Crystal; Space group; System; Functional; Remark; Result
hydroxylated w-ZnO(10-10) with terminal OH, bridging OH and H2O coverages of 3.0, 3.0 and 3.0 nm⁻² respectively; -; band of the scissor of OH2 bonded to Zn (4 modes per cell), simulation cell of 1.3 nm²; DFT (PBEsol); such values missed their lab check in r2SCAN+rVV10; intensity-weighted mean harmonic frequency 1630 cm⁻¹
ZnS; F-43m; coherent twin boundary on (111), a rotation twin; DFT (r2SCAN); not checked against measurements; "planar fault energy 5.9 mJ/m²; unrelaxed fault energy 6.0 mJ/m²"
the gas-phase reaction NbCl5 + SiH4 → NbHCl4 + SiH3Cl; -; -; r2SCAN-D4//PBE0-D3(BJ); not checked against measurements; one-step activation enthalpy at 298 K relative to the separated reactants 71.8 kJ/mol
RuO2* on Al-terminated RuAl(100); -; -; detailed balance with unit sticking on RPBE//rev-vdW-DF2; the same calculation in rev-vdW-DF2 missed its lab check on binding energies; "log₁₀ of the desorption rate coefficient in s⁻¹ at 200 °C -39.1; log₁₀ of the desorption rate coefficient in s⁻¹ at 300 °C -29.3; log₁₀ of the desorption rate coefficient in s⁻¹ at 400 °C -22.4"
F dopant at the O site of amorphous In-Zn-O with cation ratio In:Zn = 2:1; -; O site with Zn–O = 1.98 Å and In–O = 2.12, 2.12, 2.59 Å before defect formation, E_F = E_CBM, chemical potentials from ½F2 and ½O2; hybrid DFT (HSE06); "a learned potential made the glass; not checked against measurements; one site in one model"; formation energy of the defect in the +1 charge state -1.59 eV
Rh (elemental rhodium); Fm-3m, No. 225; randomly placed interstitial C atoms, concentration of 2.9 per 100 host sites; DFT (PBEsol); -; "D_calc 12.5 g/cm^3; relative volume difference from the pristine crystal with the same number of sites (uncertain by 0.5 percentage points or more) 1.8 %"
Sn on Ge's site in free-standing monolayer GeS (puckered); -; -; hybrid DFT (HSE06); -; "stable charge state at midgap Fermi level 0.00 e; exclusively stable charge state 0.00 e"
polar orthorhombic (Pca21) ZrO2 with Y on 6.25% of the cation sites and compensating vacancies on 1.56% of the O sites, with the dopants filling adjacent cation planes in turn, normal to the polar phase's c axis; -; stress-free, Zr30Y2O63 cell; hybrid DFT (HSE06); -; "average clamped static dielectric constant 27.6; mean optical dielectric constant 4.61; static dielectric constant for E ∥ a (long axis), clamped cell 21.3; static dielectric tensor component ε_22 at constant strain 28.6; ε_cc(0) at fixed strain, c being the polar axis 33.0"